First-principles data

Task: estimate the GAM result for a neutral C<sub>i</sub> center in HfTa<sub>2</sub>Nb<sub>3</sub>N<sub>6</sub> (P-6m2) (simulation box of 48 atoms).
Answer: density of states within about 0.4 eV of the Fermi energy 0.238 states/eV per atom

Task: estimate the HSE06 result for a neutral V<sub>Sn</sub> center in YAl<sub>4</sub>Sn (F-43m) (simulation box of 48 atoms).
Answer: density of states within about 0.4 eV of the Fermi energy 0.505 states/eV per atom

Task: estimate the GAM result for ordered Ru<sub>2</sub>PdNiSi<sub>2.5</sub>Ge<sub>1.5</sub> (Cm).
Answer: density of states within about 0.4 eV of the Fermi energy 0.358 states/eV per atom

Q: What does OFR2 give for an I<sub>Te</sub> center in Ag<sub>3</sub>SiTe<sub>4</sub> (I-42m) (1 of 16 replaced)?
A: The density of states within about 0.4 eV of the Fermi energy is 0.468 states/eV per atom.

Q: What does HSE06 give for Ni substituting for Zn (site 1 of 3) in Sr2Pt3Zn4In (C222) (1 in 12)?
A: The density of states within about 0.4 eV of the Fermi energy is 0.334 states/eV per atom.

Q: What does LDA give for a neutral Al<sub>Fe</sub> center in FeAl<sub>2</sub> (Fd-3m) (simulation box of 24 atoms)?
A: The density of states within about 0.4 eV of the Fermi energy is 0.646 states/eV per atom.

Q: What does r2SCAN give for Pd<sub>2</sub>Cu<sub>9</sub>Au<sub>3</sub> (I4/mmm)?
A: The density of states within about 0.4 eV of the Fermi energy is 0.283 states/eV per atom.

Q: What does r2SCAN+SOC give for ZrTaPtGe2 (Cm)?
A: The density of states within about 0.4 eV of the Fermi energy is 0.450 states/eV per atom.

Q: What does PBEsol give for a neutral V<sub>Al</sub> center (site 5 of 9) in Pt<sub>4</sub>NiCuAl<sub>9</sub> (P1) (simulation box of 45 atoms)?
A: The density of states within about 0.4 eV of the Fermi energy is 0.476 states/eV per atom.

Q: What does HISS give for a B<sub>N</sub> center (site 2 of 3) in Hf<sub>5</sub>TiC<sub>3</sub>N<sub>3</sub> (P3m1) (1 of 9 replaced)?
A: The density of states within about 0.4 eV of the Fermi energy is 0.173 states/eV per atom.

Q: What does PBEsol give for Pb substituting for Ga in ScPd2Ga (Fm-3m) (25% Pb)?
A: The density of states within about 0.4 eV of the Fermi energy is 0.507 states/eV per atom.

Q: What does HSE03 give for a Pd<sub>Ni</sub> center (12-fold site) in Ti<sub>5</sub>Ni<sub>7</sub> (P-3m1) (1 of 21 replaced)?
A: The density of states within about 0.4 eV of the Fermi energy is 0.908 states/eV per atom.

Q: What does r2SCAN give for V<sub>6</sub>Cr<sub>4</sub>MoIn (Immm)?
A: The density of states within about 0.4 eV of the Fermi energy is 0.835 states/eV per atom and the alloy formation enthalpy from the Immm parent compounds V<sub>6</sub>Cr<sub>5</sub>In and V<sub>6</sub>Mo<sub>5</sub>In is 14.87 meV/atom.

Task: estimate the PBEsol result for a neutral V<sub>Ge</sub> center (site 5 of 12) in ordered Sn<sub>0.125</sub>Ge<sub>0.75</sub>Si<sub>0.125</sub> (Cm) (simulation box of 32 atoms).
Answer: density of states within about 0.4 eV of the Fermi energy 0.181 states/eV per atom

Task: estimate the r2SCAN result for LaRh<sub>2</sub>O<sub>6</sub> (P-31m).
Answer: density of states within about 0.4 eV of the Fermi energy 0.458 states/eV per atom, spin polarization near the Fermi level -55.14 % and highest spin magnetic moment among all atomic sites 0.814 Bohr magnetons

Q: What does PBEsol give for a N<sub>O</sub> center in Ni<sub>3</sub>O<sub>4</sub> (I4<sub>1</sub>/amd) (1 of 16 replaced) (remark: doubtful)?
A: The density of states within about 0.4 eV of the Fermi energy is 0.504 states/eV per atom, the spin polarization near the Fermi level is -59.73 %, the total spin moment per cell is 1.013 Bohr magnetons and the highest spin magnetic moment among all atomic sites is 1.106 Bohr magnetons.